With HSE06, we obtain for an interstitial O2 molecule in a-GaZnO with Ga:Zn = 2:1 (void-adjacent site whose q = 0 configuration is triplet O2 with neither O metal-bound) (remark: a learned potential made the glass; not checked against measurements, and a related check on crystals missed; one site in one model) an Ec − ε(0/2-) of 0.66 eV, an Ec − ε(0/-) of 0.40 eV and an Ec − ε(-/2-) of 0.91 eV. With HSE06, we obtain for F on O's site in amorphous In-Ga-Zn oxide (In:Ga:Zn = 1:1:2) (at an O site originally bonded to In at 2.04 Å, Zn at 2.07 Å, Zn at 2.10 Å, In at 2.17 Å) (remark: a learned potential made the glass; not checked against measurements; one site in one model; one of its charges may have a lower form) an Ec − ε(+/-) of -0.34 eV. Calculations on O interstitial in amorphous Ga-Zn-O (Ga:Zn = 1:2) (at a site where it rests at charge 0 as a peroxide ion, with O bonded to Zn at 1.97 Å, Ga at 2.21 Å, Zn at 2.24 Å, and O bonded to Zn at 1.93 Å, Zn at 2.00 Å) with HSE06 (remark: a learned potential made the glass; not checked against measurements, and a related check on crystals missed; a single hole may be bound too weakly; one site in one model; includes a lasting rearrangement of the glass; a lower form of another sort isn't counted) yield an Ec − ε(-/2-) of 2.34 eV and an ε(-/2-) − Ev of 0.42 eV. Calculations on V_O in a-In-Ga-Zn-O (In:Ga:Zn = 3:1:1) (site-averaged) with HISS (remark: a learned potential made the glass; not checked against measurements; some of its traps are shallow in r2SCAN, and may ionise in a larger cell; leaves out sites that trap nothing; at some sites another trap is over 1 eV lower) yield an Ec − ε(2+/0) of 0.00 eV, an E_CBM − ε(+2/0), with any energy-lowering hop made in each charge state of -0.17 eV and a +2/0 transition level below the conduction band, with both charges kept at one site of 0.08 eV.